First-principles data

| Formula | Space group | Theory | Result |
|---|---|---|---|
| Ra$_{2}$RhNbO$_{6}$ | Fm$\bar{3}$m, cubic | r²SCAN | number of 4d electrons per rhodium atom in filled states 7.3; occupied Rh 4d band centre relative to the VBM -2.45 eV; number of 4d electrons per niobium atom in filled states 2.7; occupied Nb 4d band centre relative to the VBM -4.43 eV; number of 2p electrons per oxygen atom in filled states 5.1; occupied O 2p band centre relative to the VBM -3.17 eV |
| CrV$_{3}$S$_{6}$ | P6$_{3}$22, hexagonal | r²SCAN | atomic volume 16.3 Å3/atom |
| LaRhP$_{2}$ | R$\bar{3}$m, rhombohedral | HSE | theoretical E$_{gap}$ 0.00 eV |
| Sr$_{2}$Ti$_{2}$Sb$_{2}$OF$_{2}$ | I4/mmm, tetragonal | r²SCAN | Sr 4d projected DOS at the Fermi level (states/eV per Sr atom) 0.004; Ti 3d projected DOS at the Fermi level (states/eV per Ti atom) 0.064; Sb 5s projected DOS at the Fermi level (states/eV per Sb atom) 0.00; Sb 5p projected DOS at the Fermi level (states/eV per Sb atom) 0.025; O 2p projected DOS at the Fermi level (states/eV per O atom) 0.003; F 2p projected DOS at the Fermi level (states/eV per F atom) 0.00 |
| ZrTa$_{2}$Fe$_{3}$ | P4/mmm, tetragonal | r²SCAN | E$_{form}$ -0.05 eV per atom |
| V$_{4}$GaC$_{2}$P | P$\bar{6}$m2, hexagonal | r²SCAN | zz component of the P electric-field-gradient tensor in its principal axis system -3.85 ×10²¹ V/m²; asymmetry parameter η of the P EFG tensor 0.00 |
| V$_{4}$CAs$_{2}$N | P$\bar{3}$m1, trigonal | r²SCAN | zz component of the N electric-field-gradient tensor in its principal axis system -0.03 ×10²¹ V/m² |
| BaCuHg$_{2}$F$_{8}$ | P$\bar{1}$, triclinic | r²SCAN | E$_{form}$ -2.27 eV per atom |
| C$_{11}$H$_{9}$AgClN$_{3}$S | P$\bar{1}$, triclinic | r²SCAN+rVV10 | average net Bader charge per Ag atom 0.46 e; average net Bader charge per C atom 0.28 e; average net Bader charge per N atom -1.33 e; average net Bader charge per H atom 0.09 e; average net Bader charge per S atom 0.28 e; average net Bader charge per Cl atom -0.66 e |
| Zr$_{3}$RuAl$_{3}$Si$_{2}$ | P$\bar{6}$2m, hexagonal | r²SCAN | mean interband ε″ (800–2500 nm) 31 |
| Sr$_{2}$Pd$_{3}$PtZn$_{4}$ | P$\bar{4}$m2, tetragonal | r²SCAN | reflectance at 450 nm 51 %; reflectance at 550 nm 66 %; reflectance at 633 nm 70 %; reflectance at 650 nm 69 % |
| Rb2SnBi | Pbcm | r²SCAN+rVV10 | Drude plasma energy ħΩ_p 2.07 eV; RMS Fermi velocity 6.07 ×10⁵ m/s; product of electrical resistivity ρ and carrier mean free path λ 90.1 ×10⁻¹⁶ Ω m²; smallest intraband plasma frequency 0.48 eV; maximum plasma energy ħω_p 3.50 eV; resistivity scaling figure of merit ρλ for the best axis 35.2 ×10⁻¹⁶ Ω m² |